DFT results

With HSE06+SOC, we obtain for holes in PtS (P42/mmc) a Seebeck coefficient S at T = 900 K and doping concentration 1e+18 cm⁻³ of 720 uV/K, a Seebeck coefficient S at T = 900 K and doping concentration 1e+19 cm⁻³ of 523 uV/K, a Seebeck coefficient S at T = 900 K and doping concentration 1e+20 cm⁻³ of 333 uV/K and a Seebeck coefficient S at T = 900 K and doping concentration 1e+21 cm⁻³ of 174 uV/K.
Calculations on Rb2Mn3S4 (Ibam) (at 300 K) with r2SCAN+rVV10 yield a κ<sub>lat</sub> (a axis) of 2.2 W/m-K, a lattice thermal conductivity κ<sub>l</sub> in the b direction of 1.9 W/m-K and a c-axis lattice thermal conductivity of 1.5 W/m-K.
Calculations on Cu2HgS2SnTe2 (C2) with r2SCAN+SOC (remark: The undoped crystal's own electrons and holes change the coefficient by 10 μV/K or more up to 10¹⁹ per cm³ at 300 K, up to 10²⁰ at 600 K and up to 10²⁰ at 900 K, and the second set's often at heavier doping and lower temperature too. Those values, of which some even have their sign reversed, hang on the gap, and on giving electrons and holes the same relaxation time. r2SCAN usually makes a gap too narrow. HSE06 gives these bands a gap of 0.51 eV) yield a Seebeck coefficient S of the undoped material at room temperature along the principal axis of lowest conductivity of -122 uV/K, a Seebeck coefficient S of the undoped material at 600 K along the principal axis of lowest conductivity of -134 uV/K and a Seebeck coefficient S of the undoped material at 900 K along the principal axis of lowest conductivity of -63 uV/K.
With r2SCAN, we obtain for K2PbP4O12 (I-4) an ω<sub>LO</sub>,max of 1314 cm^-1.
With r2SCAN+U, we obtain for triclinic CaFeP<sub>2</sub>O<sub>7</sub> (P-1, No. 2) an average self-force constant of Ca of 114 N/m, an average self-force constant of Fe of 138 N/m, an average self-force constant of P of 1027 N/m and an average self-force constant of O of 358 N/m.
Calculations on tetragonal BaNb<sub>7</sub>O<sub>9</sub> (P4/mmm, No. 123) with r2SCAN (remark: without LO-TO splitting) yield a top zone-centre optical mode of 567 cm^-1.
Calculations on cubic ZrW<sub>2</sub> (Fd-3m, No. 227) with r2SCAN yield a resistivity ρ at 300 K of 11 μΩ cm.
With r2SCAN, we obtain for rhombohedral BaSrNF (R3m, No. 160) an average self-force constant of Ba of 100 N/m, an average self-force constant of Sr of 101 N/m, an average self-force constant of N of 91 N/m and an average self-force constant of F of 30 N/m.
Calculations on Pd5Cu4 (I4/mmm) with r2SCAN yield a plasma frequency ω<sub>p</sub> of 5.7 eV, a v<sub>F</sub>,rms of 0.52 ×10⁶ m/s, a ħω_ln of 13 meV, a coupling-weighted RMS phonon energy of 16 meV, a product λ⟨ω²⟩ of electron-phonon coupling strength and mean-square phonon energy of 37 meV² and a phonon energy at which the cumulative electron-phonon coupling λ(ω) reaches half its total of 14 meV.
With r2SCAN+rVV10, we obtain for tetragonal AgCuAl<sub>2</sub>Te<sub>4</sub> (I-42m, No. 121) (at 300 K) a cubic anharmonicity of the forces at classical thermal amplitudes as a percentage of the harmonic term of 22, a four-phonon percentage of the total scattering rate of heat-carrying phonons of 22 and a percentage of lattice thermal conductivity from wave-like tunnelling of 2.
With r2SCAN, we obtain for orthorhombic KMoO<sub>2</sub>(AsO<sub>4</sub>) (Pnma, No. 62) a one-dimensional rms displacement of K atoms at 0 K of 0.066 angstrom, a one-dimensional rms displacement of Mo atoms at 0 K of 0.035 angstrom, a one-dimensional rms displacement of As atoms at 0 K of 0.035 angstrom and a one-dimensional rms displacement of O atoms at 0 K of 0.061 angstrom.
Calculations on chalcopyrite In<sub>0.5</sub>Ga<sub>0.5</sub>P with r2SCAN yield an rms deviation of phosphorus atoms from their equilibrium positions along one axis at 0 K of 4.8 pm, an rms deviation of phosphorus atoms from their equilibrium positions along one axis at room temperature of 8.5 pm, an rms deviation of gallium atoms from their equilibrium positions along one axis at 0 K of 4.3 pm, an rms deviation of gallium atoms from their equilibrium positions along one axis at room temperature of 8.9 pm, an rms deviation of indium atoms from their equilibrium positions along one axis at 0 K of 4.0 pm and an rms deviation of indium atoms from their equilibrium positions along one axis at room temperature of 9.3 pm.
With r2SCAN, we obtain for SrHBr (P4/nmm) (at 300 K) a cubic anharmonicity of the forces at classical thermal amplitudes as a percentage of the harmonic term of 19, a four-phonon percentage of the total scattering rate of heat-carrying phonons of 22 and a percentage of lattice thermal conductivity from wave-like tunnelling of 3.
Calculations on monoclinic Mn<sub>2</sub>PdO<sub>6</sub> (C2/m, No. 12) with r2SCAN+U+rVV10 yield an average volume per atom of 11 Å3/atom.
With r2SCAN+U, we obtain for trigonal AgNiIrF<sub>6</sub> (P-31c, No. 163) an average self-force constant of Ag of 56 N/m, an average self-force constant of Ni of 227 N/m, an average self-force constant of Ir of 624 N/m and an average self-force constant of F of 140 N/m.
With r2SCAN, we obtain for monoclinic BaIr(PO<sub>4</sub>)<sub>2</sub> (C2/m, No. 12) a convex hull distance ΔE<sub>hull</sub> of 32 meV/atom, a cohesive energy per atom of 5.48 eV per atom, a mass density of 5.27 g/cm³ and an E<sub>form</sub> (SOC) of -2.273 eV per atom.
Calculations on Ti3W (Fm-3m) (at 600 K) with r2SCAN yield a median free path of the heat carriers of 3.8 nm, a v<sub>median</sub> of heat-carrying phonons of 2.1 km s⁻¹ and a median relaxation time of heat-carrying phonons of 2.4 ps.
Calculations on monoclinic Ca<sub>6</sub>Cu<sub>2</sub>Sn<sub>7</sub> (C2/m, No. 12) with r2SCAN yield an average phonon frequency of the Ca atoms of 153 cm^-1, an average phonon frequency of the Cu atoms of 121 cm^-1 and an average phonon frequency of the Sn atoms of 101 cm^-1.
Calculations on holes in monoclinic ordered Mg<sub>0.5</sub>Cd<sub>0.5</sub>Te<sub>0.25</sub>Se<sub>0.75</sub> (C2, No. 5) with r2SCAN+SOC yield a Seebeck coefficient S at T = 900 K and doping concentration 1e+18 cm⁻³ of 718 uV/K, a Seebeck coefficient S at T = 900 K and doping concentration 1e+19 cm⁻³ of 520 uV/K, a Seebeck coefficient S at T = 900 K and doping concentration 1e+20 cm⁻³ of 325 uV/K and a Seebeck coefficient S at T = 900 K and doping concentration 1e+21 cm⁻³ of 149 uV/K.
Calculations on electrons in ZnGa2SeS3 (P1) with r2SCAN+SOC yield a highest power factor normalised by the relaxation time at room temperature of 3.1 ×10¹⁰ W/(m K² s), a highest power factor normalised by the relaxation time at 600 K of 11 ×10¹⁰ W/(m K² s) and a highest power factor normalised by the relaxation time at 900 K of 24 ×10¹⁰ W/(m K² s).
With r2SCAN, we obtain for orthorhombic CaZrO3 (Pnma) a mean linear CTE at room temperature of 8.4 ppm/°C, an average linear CTE (300–1000 K) of 9.6 ppm/°C, a fully quasi-harmonic thermal expansion coefficient at room temperature of 8.7 ppm/°C, a mean Gruneisen coefficient γ(300 K) of 1.56, an isochoric temperature derivative of pressure at room temperature of 4.0 MPa/K and a zero-point lattice expansion ΔV/V of 0.68 % of volume. As measured, CaZrO3 (Pnma) has a linear thermal expansion coefficient of 10.5 10⁻⁶/K (mean over a temperature range).
Calculations on tetragonal BaSr<sub>2</sub>AlO<sub>4</sub>F (I4/mcm, No. 140) with r2SCAN yield a 298 K rms displacement ⟨u_c²⟩^(1/2) of oxygen atoms of 0.082 angstrom, a root mean square atomic displacement (O, ⊥ c, 298 K) of 0.096 angstrom, a 298 K rms displacement ⟨u_c²⟩^(1/2) of fluorine atoms of 0.100 angstrom and a root mean square atomic displacement (F, ⊥ c, 298 K) of 0.090 angstrom.
With r2SCAN, we obtain for orthorhombic Ba<sub>2</sub>Gd(CO<sub>3</sub>)<sub>2</sub>F<sub>3</sub> (Pbcn, No. 60) (at 300 K) a phonon thermal conductivity (κ<sub>ph</sub>) of 1.6 W/m-K, a monoisotopic lattice thermal conductivity of 1.6 W/m-K, a lattice thermal conductivity at a grain size of 100 nm of 1.3 W/m-K, a lattice thermal diffusivity of 0.73 mm²/s, an isochoric heat capacity Cv of 2.13 MJ/(m³ K) and a specific-heat-weighted anharmonic phonon linewidth in percent of frequency of 3.1.
Calculations on monoclinic Bi<sub>3</sub>CuO<sub>6</sub> (P2/m, No. 10) with r2SCAN (remark: has imaginary modes) yield a maximum imaginary frequency in the phonon spectrum (given as negative) of -112 cm^-1, a maximum phonon wavenumber of 619 cm^-1 and a maximum longitudinal phonon frequency at the Gamma point of 616 cm^-1.